Calculated properties

Ti3Fe2Al (#123) / r²SCAN / density of states within about 0.2 eV of the Fermi level: 0.591 states/eV per atom
Sc4Ir2Rh(0001) (#166), 7.3 Å film / PBEsol / density of states within about 0.2 eV of the Fermi level: 0.587 states/eV per atom
Zr2NbSe6 (#12), freestanding sheet, 2 layers / r2SCAN+D3(BJ) / density of states within about 0.2 eV of the Fermi level: 0.360 states/eV per atom
SrCuIn3 (#107) / r2SCAN+SOC / density of states within about 0.2 eV of the Fermi level: 0.363 states/eV per atom
CoCu2Al (#160) / r²SCAN / density of states within about 0.2 eV of the Fermi level: 0.401 states/eV per atom / mean Fermi velocity: 4.896 10⁵ m/s / spin polarisation near the Fermi level: -9.65 % / largest spin moment on one atom: 1.442 μB
ScSe(11-20) (#187), 12.6 Å film / HSE06 / density of states within about 0.2 eV of the Fermi level: 0.516 states/eV per atom
WRh2Cu(100) (#139), 9.6 Å film / WC / density of states within about 0.2 eV of the Fermi level: 0.872 states/eV per atom
Sc4ZrRu5(110) (#123), 4.5 Å film / LDA / density of states within about 0.2 eV of the Fermi level: 1.014 states/eV per atom
HfCo6Zn5 (Cmmm), (010) surface, 18.2 Å film / PBEsol / density of states within about 0.2 eV of the Fermi level: 1.144 states/eV per atom
Ba2InO4(001) (#139), 13.1 Å film / LDA / density of states within about 0.2 eV of the Fermi level: 1.288 states/eV per atom
hR24-WB3 (R-3m), (10-10) surface, 6.0 Å film / HSE06 / density of states within about 0.2 eV of the Fermi level: 0.265 states/eV per atom
Sc2SeS(11-20) (#160), 7.3 Å film / mTASK / density of states within about 0.2 eV of the Fermi level: 0.477 states/eV per atom
Ba2Pd6AlSb(11-20) (#166), 10.3 Å film / optB88-vdW (remark: doubtful: the cell's symmetry or starting geometry may have kept it from a lower structure) / density of states within about 0.2 eV of the Fermi level: 0.567 states/eV per atom
RhPt8Al2 (C2/m), (001) surface, 17.7 Å film / WC / density of states within about 0.2 eV of the Fermi level: 0.873 states/eV per atom
Mg4Cu5Zn(110) (#123), 6.5 Å film / HSE06 (remark: doubtful) / density of states within about 0.2 eV of the Fermi level: 0.268 states/eV per atom
CaIr2Sn2(110) (#129), 6.5 Å film / r²SCAN / density of states within about 0.2 eV of the Fermi level: 0.490 states/eV per atom
WSnS4 (#59), freestanding sheet, 4 layers / LDA / density of states within about 0.2 eV of the Fermi level: 0.353 states/eV per atom
BaSr (#227) / HSE06 / density of states within about 0.2 eV of the Fermi level: 1.385 states/eV per atom / mean Fermi velocity: 2.741 10⁵ m/s
MgRh4Zn3(11-20) (#166), 10.6 Å film / r2SCAN+rVV10 / density of states within about 0.2 eV of the Fermi level: 0.749 states/eV per atom
PdNi2Zn3(110) (#123), 7.8 Å film / rev-vdW-DF2 (remark: doubtful) / density of states within about 0.2 eV of the Fermi level: 0.629 states/eV per atom
Cu3Ge(311) (#221), 11.0 Å film / HSE06 / density of states within about 0.2 eV of the Fermi level: 0.279 states/eV per atom
Fe2Ge (P-62m), (10-10) surface, 5.7 Å film / r²SCAN / density of states within about 0.2 eV of the Fermi level: 0.691 states/eV per atom / spin polarisation near the Fermi level: -39.96 % / largest spin moment on one atom: 2.927 μB
HfZrBi(110) (#107), 5.3 Å film / PBEsol (remark: doubtful) / density of states within about 0.2 eV of the Fermi level: 1.108 states/eV per atom
VTa2NbC4(11-20) (#160), 4.6 Å film / r²SCAN / density of states within about 0.2 eV of the Fermi level: 0.476 states/eV per atom
BaYIn2(110) (#123), 13.8 Å film / WC / density of states within about 0.2 eV of the Fermi level: 0.804 states/eV per atom
CaFeO3 (Pnma), (100) surface, 7.9 Å film / r²SCAN / density of states within about 0.2 eV of the Fermi level: 0.097 states/eV per atom / spin polarisation near the Fermi level: 99.20 % / largest spin moment on one atom: 3.341 μB
Nb4VC5, slab cut parallel to the (110) plane, about 9 Å thick ({321} on the underlying cubic axes), with Ta for the outermost Nb / r²SCAN / density of states within about 0.2 eV of the Fermi level: 0.451 states/eV per atom
La2Pd6Zn (P-3m1) / PBEsol / density of states within about 0.2 eV of the Fermi level: 0.252 states/eV per atom / shear modulus (Hill average): 34.26 GPa / Young's modulus (Hill average): 94.04 GPa / elastic constant C11: 195.5 GPa / elastic constant C12: 88.01 GPa / elastic constant C13: 96.96 GPa
Au3Sb2 (P-3m1), (11-20) surface, 9.9 Å film / r²SCAN (remark: doubtful) / density of states within about 0.2 eV of the Fermi level: 0.421 states/eV per atom
Ca2Mg2Cu, slab cut parallel to the (11-20) plane, about 8 Å thick (on the ordered crystal's own axes) / r²SCAN / density of states within about 0.2 eV of the Fermi level: 0.808 states/eV per atom
TbNi2B2C (I4/mmm), (100) surface, 5.2 Å film / PBEsol / density of states within about 0.2 eV of the Fermi level: 1.561 states/eV per atom / spin polarisation near the Fermi level: -70.02 % / largest spin moment on one atom: 5.934 μB
Mg2Y2Cu (#72) / r2SCAN-L / density of states within about 0.2 eV of the Fermi level: 0.784 states/eV per atom